Formula	System	Functional	Remark	Core-level Zr 3d5/2 binding energy (from the vacuum level of the adsorbate-free surface, calibrated to one measured line) [eV]
pristine (1̄11) facet of m-ZrO₂	surface Zr atom (bonded to 6 O, and to O of the adsorbate; 1.4 Å below the adsorbate-free surface's top heavy atom) beside adsorbed atomic O, adsorption density 0.75 nm⁻²	r2SCAN ΔSCF on r2SCAN+rVV10 geometries	its lab check passed, but had no case like this; its calibration, in a metal, may not carry over; less sure for a transition metal in a compound	186.96